Simulation summary

When a C atom occupying an In lattice site in wurtzite InN (space group P63mc) (charge state +1, off-center C, free-carrier scattering neglected, defect concentration 1×10²⁰ cm⁻³, directionally averaged) is calculated with PBEsol (partly with r2SCAN force constants) + T-matrix and Boltzmann transport (remark: the same calculation in r2SCAN missed its lab check on dopants that give free carriers; the defect's scattering is probably a little low; from a small supercell, whose images affect the defect strongly; the host's gap nearly or wholly closes in this functional), the phonon heat conductivity at a temperature of 200 K is 31.7 W m⁻¹ K⁻¹, the phonon heat conductivity at a temperature of 400 K is 21.1 W m⁻¹ K⁻¹ and the phonon heat conductivity at a temperature of 600 K is 16.6 W m⁻¹ K⁻¹. We ran optB88-vdW//rev-vdW-DF2 on SiHBr2(ads) on W(110) (remark: the same calculation in rev-vdW-DF2 missed its lab check; some starts fell apart, so it may be short-lived) and found that its energy of formation from HBr(g), SiH4(g) and H2(g) is -3.93 eV. We ran HSE06 on r2SCAN geometries on an O atom (bonded to 2 Ga; 3.99 Å from the defect) at an O vacancy with one H 3.9 Å away (charge -1; as H on metal; the missing O was bonded to 2 Ga and 2 Zn; the metals nearest to the vacant site are Ga at 1.4 Å, Ga at 1.7 Å, Ga at 2.1 Å, Ga at 3.0 Å and Ga at 3.6 Å) in amorphous Ga-Zn-O with Ga:Zn = 5:1 (remark: such values missed their lab check; a learned potential made the glass; metals trap two of the electrons) and found that its oxygen-17 quadrupolar coupling C_Q is 6.01 MHz. We ran DFT-HSE06 on H interstitial near the o-Hf0.5Zr0.5O2(100)/a-Al2O3 interface (3.5 Å deep in the amorphous Al2O3 measured from interface #1, number of bonds: 1 to O for charge +1 e, 2 to Al for charge -1 e) (remark: one site in one model; one charge is only metastable; its depth differs with its charge; this method missed its lab check; includes rebonding) and found that its vertical 0 → +1 transition level above the valence band maximum of orthorhombic Hf0.5Zr0.5O2 is 0.64 eV, its relaxation energy after the vertical transition from charge 0 to +1 is 5.13 eV and its ΔQ between the relaxed geometries of charge states +1 and 0 is 8.2 amu^½ Å. When an orthorhombic (Pca2_1) Hf0.5Zr0.5O2(001) ferroelectric capacitor with O-terminated IrO2(100) electrodes at zero bias (8 cation planes thick, ordered alloy, rutile IrO2 strained to fit the film, abrupt single-domain model, polarization counted from cubic fluorite, with 1/2 O added and 1/2 H added for each outermost cation at its top interface, polarized toward the top interface) is calculated with HSE06 band edges on the r2SCAN+rVV10 line-up (remark: this method missed its lab check; sensitive to spin), the Φn (P pointing away from the interface) is 4.04 eV, the electron barrier Φe at the interface with positive bound polarization charge is 4.17 eV, the hole Schottky barrier height with polarization pointing away from the interface is 1.75 eV and the Φp (P pointing toward the interface) is 1.61 eV. We ran DFT-HSE06 on a Mn atom occupying a Mg lattice site in normal spinel MgAl2O4 (remark: less sure for a partly filled d or f shell; the host's gap may be too narrow; this method missed its lab check) and found that its transition level ε(2+/3+) measured from the VBM is 0.39 eV, its transition level ε(2+/3+) measured down from the CBM is 6.79 eV, its transition level ε(+/2+) measured from the VBM is 0.92 eV, its transition level ε(+/2+) measured down from the CBM is 6.26 eV, its transition level ε(0/+) measured from the VBM is 2.04 eV and its transition level ε(0/+) measured down from the CBM is 5.14 eV. When NiGe (space group Pnma) (structure type MnP, lattice parameters b < a < c, [100] tensile test under uniaxial stress conditions) is calculated with DFT-r2SCAN, the E_strain at tensile strain ε = 15% is 71.8 meV atom⁻¹, the E_strain at tensile strain ε = 17.5% is 93.4 meV atom⁻¹, the E_strain at tensile strain ε = 20% is 117.1 meV atom⁻¹, the E_strain at tensile strain ε = 22.5% is 141.7 meV atom⁻¹, the E_strain at tensile strain ε = 24% is 157.1 meV atom⁻¹ and the E_strain at tensile strain ε = 25% is 166.7 meV atom⁻¹. When a surface O atom (bonded to H and Hf, and to Al of the adsorbate; level with the adsorbate-free surface's top heavy atom; one of 2 alike) beside intact adsorbed AlMeCl2 on amorphous HfO2 with 6.7 OH groups/nm² (0.84 nm⁻² coverage) is calculated with r2SCAN ΔSCF on r2SCAN+rVV10 geometries (remark: its lab check passed, but had no case like this; one small patch, and a learned potential made the glass; partly dissociated, with a bond stretched by over 18%), the BE(O 1s) relative to E_vac of the surface prior to adsorption (single-line experimental calibration) is 537.03 eV, the binding energy offset of the oxygen 1s photoemission peak from the substrate's own peak is 2.68 eV, the O 1s initial-state shift vs. the substrate line is 1.21 eV and the screening component of the substrate-referenced oxygen 1s binding-energy shift is 1.47 eV. We ran r2SCAN on HSE06 geometries on a pair made of a B atom occupying an Al lattice site and a Si atom occupying an Al lattice site in wurtzite AlN (space group P63mc) (charge 0, spin 1/2, about C1 symmetry, nucleus: Al with 4 N at 1.89 to 1.94 Å, 3.09 Å from the atom with the most spin) (remark: the isotropic part lacks core polarization) and found that its ²⁷Al isotropic hyperfine coupling constant is 31.3 MHz and its b(²⁷Al) = (A∥ − A_iso)/2 is 1.90 MHz. When the band of the bend of OH bonded to two Al and Ru (the higher in wavenumber of 2 such; one mode per cell) at the reacting site after the step Ru(dmbd)(CO)3 → Ru(dmbd)(CO)2* + CO (dmbd = 2,3-dimethylbutadiene) on hydroxylated α-Al2O3(0001), with 15.3 bridging OH per nm² (1.4 nm² cell) is calculated with rev-vdW-DF2 (remark: such values missed their lab check in r2SCAN+rVV10; the product may have lower forms), the ν̃_harm is 1129 cm^-1. We ran DFT-r2SCAN on an O atom (bonded to 1 In and 2 Ga; 3.20 Å from the defect) at an O vacancy holding two H (charge 0; as two H on metals; the missing O was bonded to 3 Ga; nearest metals Ga at 2.1 Å, Ga at 2.3 Å, Ga at 2.9 Å, Zn at 3.0 Å and Ga at 3.2 Å) in amorphous In-Ga-Zn oxide (In:Ga:Zn = 1:4:1) (remark: such values missed their lab check; a learned potential made the glass; includes a lasting rearrangement of the glass) and found that its oxygen-17 quadrupolar coupling C_Q is 5.92 MHz and its asymmetry parameter of the nuclear quadrupole interaction is 0.17. We ran DFT-HSE06 on Si on Hf's site near the interface of HfO2 on Si(001) (2.9 Å into the amorphous HfO2 from interface 2, the lower (001) face of Si against HfO2, at a site bonded to 6 O, Fermi level at the VBM of Si, against Si and hcp Hf) (remark: one site in one model; includes a wider rearrangement of the stack; not converged with the cell's size; a hybrid's energy for a metal is a doubtful reference; not checked against measurements) and found that its formation energy of the defect with charge q = 0 is 1.84 eV. When MoO(OH)I2(ads) → MoOI2(ads) + OH(ads) on Mo(111) is calculated with harmonic transition-state theory on optB88-vdW//rev-vdW-DF2 (remark: the same calculation in rev-vdW-DF2 missed its lab check on barriers; a bond is so stretched that an adsorbate may be little more than its pieces), the lg(k_rev/s⁻¹) at 300 °C, site-normalised, unit coverages is 11.3. We ran DFT-r2SCAN on an In atom (bonded to 6 O at 2.07 to 2.53 Å) in amorphous In-Ga-Zn-O (In:Ga:Zn = 3:1:1) (defect-free, melt-quenched sample 6) (remark: such values missed their lab check, which had only other elements; a learned potential made the glass) and found that its ¹¹⁵In NMR quadrupolar coupling parameter C_Q is -239 MHz and its asymmetry parameter of the nuclear quadrupole interaction is 0.78. We ran RPBE//rev-vdW-DF2 on the reaction Al(C2H5)3* → Al(C2H5)2* + C2H5* on the Al/Sc termination of Al3Sc(111) precovered by I at 5.2 per nm² (A = 1.16 nm²) (remark: the saddle has no imaginary mode on a rigid slab; any barrier to entering the layer is left out) and found that its transition-state energy relative to the gas-phase reactant is 1.06 eV. When the etch step (*Si)GeCl3 → *SiCl + GeCl2(g) (GeCl2 leaving; once the site has reacted with 2 HCl) on (2×1)-reconstructed Si0.5Ge0.5(100) surface with each dimer atom terminated by one chlorine atom (at the Ge initially coordinated to three Cl (2.15, 2.15, 2.15 Å) and one Si (2.43 Å), cleavage of its 2.15 and 2.43 Å bonds, 1.22 nm² surface cell) is calculated with transition-state theory on HSE06-D3(BJ)//r2SCAN+rVV10 (remark: r2SCAN+rVV10 missed its lab check on barriers; includes the strain of a crowded layer; one random arrangement of the alloy), the log10 of the first-order rate constant (s⁻¹) for crossing the reaction barrier at 25 °C is -2.7, the log10 of the first-order rate constant (s⁻¹) for crossing the reaction barrier at 250 °C is 4.0 and the log10 of the first-order rate constant (s⁻¹) for crossing the reaction barrier at 600 °C is 7.5. We ran RPBE on r2SCAN geometries on a primary knock-on tungsten atom in WS2 (2H phase, S coordination 6, 150 atoms, 0 K, r2SCAN+rVV10 a and c, recoil ~3° from the direction of one bond, toward the neighbour, 3° from the nearest bond, polar angle 130° from c, impact parameter 0.1 Å relative to the S atom 2.4 Å ahead, one trajectory, recoil energy 27.1 eV) (remark: not checked against measurements) and found that its stored energy E_stored of the displacement damage after structural relaxation is 14.40 eV. We ran G0W0@ωB97X-D3(BJ)//ωB97X-D3(BJ) on gaseous Ru(PhEt)(cod) (name: (1,5-cyclooctadiene)(ethylbenzene)ruthenium) (remark: not checked against measurements) and found that its EB of occupied level 13 (numbered from the HOMO, degenerate levels grouped) is 13.5 eV, its EB of occupied level 14 (numbered from the HOMO, degenerate levels grouped) is 13.8 eV, its EB of occupied level 15 (numbered from the HOMO, degenerate levels grouped) is 14.4 eV, its EB of occupied level 16 (numbered from the HOMO, degenerate levels grouped) is 14.9 eV, its EB of occupied level 17 (numbered from the HOMO, degenerate levels grouped) is 14.9 eV and its EB of occupied level 18 (numbered from the HOMO, degenerate levels grouped) is 15.3 eV. When AlN (P63mc) at a doping level of 1.3×10²¹ cm⁻³ (2.78% substitution of N by O) (neutral dopants in a periodic supercell, undoped r2SCAN lattice parameters, without SOC) is calculated with LAK on r2SCAN geometries (remark: not checked against measurements), the EF − EC (rigid-band approximation, undoped host at the same electron concentration) is 0.853 eV and the DOS(EF) of the pristine host under equivalent rigid-band electron doping is 8.4e+21 per eV per cm³. When the band of the N-H stretch of hydrogen-bonded NH bonded to three Ti (2 modes per cell) at the reacting site after the step N-H* + MoO2Cl2 → N-MoO2Cl* + HCl on TiN(111), with a full layer of NH in the places of the next N (0.9 nm² cell) is calculated with DFT-PBEsol (remark: not checked against measurements; an idealized termination; the product may have lower forms), the IR band intensity per simulation cell (electric field along the surface normal) is 13 km/mol. We ran harmonic transition-state theory on RPBE//rev-vdW-DF2 on the reaction Si2H6* → 2 SiH3* on Ir(111) precovered with 2.5 Me-amd per nm² (1.61 nm² cell, Me-amd: N,N'-dimethylacetamidinate) (remark: the path may rise further; any barrier to entering the layer is left out; only an estimate, as no saddle converged) and found that its log10 γ (reaction probability per gas-phase collision with the surface, no blocking by the layer, 300 °C) is -18.7. Experimentally, Ni (Fm-3m) has a mean surface energy of 1.81 J/m² (at the melting point). When a (557)-oriented surface of Ni (space group Fm-3m) (off-cut from (111), not reconstructed) is calculated with DFT-PBEsol (remark: not checked against measurements), the surface energy γ is 2.50 J/m2. We ran ωB97M-V/C-PCM//B3LYP-D4 on the aqueous cleavage of the Sn-O bond of Sn(OH)3-OSn(OH)3 (a cluster model of SnO2) by H3PO4 (6 further explicit waters, etchant at 1 mol/L, a path on which the metal first binds the new group) (remark: this method missed its lab check; the metal has fewer neighbors than in many solids, so may react far more easily than its film; the metal may hold too few waters; ωB97M-V's barriers on metals are below measured ones; forms with a further bridge, which can be much lower, were left out) and found that its ΔG‡(25 °C, largest rise from reactants or any earlier minimum) is 60.8 kJ/mol and its log10 of the Eyring rate constant per bond (s⁻¹) at 25 °C and 1 M etchant is 2.1. We ran r2SCAN+rVV10 on the reaction CH3* + H* → CH4(g) (recombinative desorption) at two bonded surface atoms (Ga-CH3 and As-H) on otherwise clean GaAs(110) under −3.0% in-plane strain (surface supercell of 1.27 nm²) and found that its transition-state interatomic distance of the C–H bond made in the reaction is 1.59 Å, its TS bond length of the Ga–C bond that is cleaved is 2.12 Å, its TS bond length of the As–H bond that is cleaved is 1.81 Å and its lower bound on the TS imaginary frequency is 1099 cm^-1.